{"formula": "MgZnSi₂O₆", "sg": "R3, No. 146", "case": "uniaxial strain ∥ [112̄0]: -1.2%", "xc": "DFT (PBEsol)", "average transverse strain [%]": 0.324}
{"formula": "Zr2S3Te", "sg": "Pmn21", "case": "on the lattice of Mo2S3Te", "xc": "rev-vdW-DF2", "remark": "doubtful", "density of states N(E) averaged over approximately E_F ± 0.4 eV [states/eV per atom]": 0.601}